Calculated properties

At the DFT (r2SCAN) level, a dilute Sc solute in NbGa3 (I4/mmm) shows a solution energy of Sc on the Nb site of -1.82 eV, a solution energy of Sc on the Nb site at saturation of 0.23 eV, a ΔV per Sc-for-Nb substitution of 4.4 Å³ and a Sc–vacancy binding energy for Sc on the Nb site of -0.16 eV.